First-principles data

r2SCAN+rVV10 run on one Co adatom at the A step of Cu(111), the step with a square microfacet finished: first-neighbour Cu distance at the step foot = 2.39 Å, AIM atomic charge at the step's foot = 0.20 e, magnitude of the Hirshfeld-partitioned spin moment at the step foot = 2.08 μ_B